Calculated properties

Q: What does DFT-PBE give for an atomically thin sheet of WVS4?
A: The lattice constant a is 3.191 Å, the lattice constant b is 5.540 Å, the mean distance to the nearest neighbour is 2.378 Å and the height between the outermost atoms is 3.052 Å.

Experimentally, NbRu (Pm-3m) has a = 3.185 Å (β austenite, B2, high-temperature phase).
Task: estimate the DFT-PBEsol result for B2 NbRu (Pm-3m).
Answer: lattice constant a 3.140 Å, density 10.40 g/cm³, mean distance to the nearest neighbour 2.719 Å and shortest distance from Ru to another atom 2.719 Å

Task: estimate the DFT-PBE result for ScAl3N4 (Pm-3m).
Answer: lattice constant a 4.216 Å, density 4.032 g/cm³, mean distance to the nearest neighbour 2.108 Å, shortest distance from Sc to its first shell of neighbours 2.108 Å and longest distance from Sc to its first shell of neighbours 2.108 Å

Q: What does DFT-PBEsol give for Pd5AgSn2 (Amm2) (under an applied pressure of 5 GPa)?
A: The lattice constant a is 4.574 Å, the lattice constant b is 5.681 Å, the lattice constant c is 9.585 Å, the density is 11.70 g/cm³, the mean distance to the nearest neighbour is 2.758 Å and the mean distance from the Pd site to its 12 nearest neighbours is 2.803 Å.

Q: What does DFT-PBEsol give for TiNbGeSi3 (C2) (-1% uniaxial strain along [100])?
A: The lattice constant a is 4.776 Å, the lattice constant b is 8.341 Å, the lattice constant c is 4.942 Å, the density is 5.729 g/cm³, the mean distance to the nearest neighbour is 2.555 Å and the shortest distance from Si to its first shell of neighbours is 2.537 Å.

Experimentally, Sn (Fd-3m) has a = 6.47 Å (α, gray, diamond cubic, 291 K) and a density of 5.769 g/cm³ (gray, cubic, 298 K).
Q: What does DFT-PBEsol give for alpha-Sn (Fd-3m)?
A: The lattice constant a is 6.537 Å, the density is 5.645 g/cm³ and the mean distance to the nearest neighbour is 2.831 Å.

Q: What does DFT-PBE give for Er2Mn6As5 (I4/mmm)?
A: The lattice constant a is 3.839 Å and the lattice constant c is 28.68 Å.

Task: estimate the r2SCAN+D3(BJ) result for SnZnO2 (Pm) (under an applied pressure of 4 GPa).
Answer: lattice constant a 4.667 Å, lattice constant b 3.261 Å, lattice constant c 10.89 Å, density 6.508 g/cm³, mean distance to the nearest neighbour 2.045 Å and shortest distance from Zn to its first shell of neighbours 1.978 Å

Task: estimate the DFT-PBEsol result for YScTa2O8 (P2) ((001)-plane biaxial strain: -0.8%).
Answer: lattice constant a 4.921 Å, lattice constant b 5.606 Å, lattice constant c 5.207 Å, density 7.225 g/cm³, mean distance to the nearest neighbour 1.962 Å and shortest distance from Ta to its first shell of neighbours 1.885 Å

Q: What does PBE+U give for Gd2LaNi13C2 (P6/mmm)?
A: The lattice constant a is 5.034 Å and the lattice constant c is 10.71 Å.

Task: estimate the r2SCAN+D3(BJ) result for AlB3N4 (Imm2).
Answer: lattice constant a 2.622 Å, lattice constant b 27.46 Å, lattice constant c 4.470 Å, density 2.383 g/cm³ and mean distance to the nearest neighbour 1.495 Å

Q: What does DFT-r2SCAN give for HfGeSi2O8 (Pmmm) (under an applied pressure of 20 GPa)?
A: The lattice constant a is 2.814 Å, the lattice constant b is 6.141 Å, the lattice constant c is 6.150 Å, the density is 6.802 g/cm³, the mean distance to the nearest neighbour is 1.798 Å and the shortest distance from O to its first shell of neighbours is 1.745 Å.